First-principles data

1. BGa3Ti2 (Imm2, no. 44): MS0 (remark: doubtful: it includes the strain energy of another functional's geometry) energy of mixing from TiB2 and TiGa2 in the P6/mmm structure 326.5 meV/atom